Computed values

| compound | space group | case | theory | remark | total spin moment m_s of the cell [Bohr magnetons] | largest atomic spin magnetic moment [Bohr magnetons] |
|---|---|---|---|---|---|---|
| rhombohedral ordered In0.5Al0.5Sb | R3m, #160 | neutral Sb vacancy (V_Sb) (next to 1 Al and 3 In), 28-atom simulation cell | BLYP | doubtful | 0.001 | 0.000 |
| ferroelectric lithium tantalate | R3c, #161 | neutral Li antisite on the Ta site (Li_Ta), 40-atom simulation cell | optB88-vdW | - | 4 | 0.863 |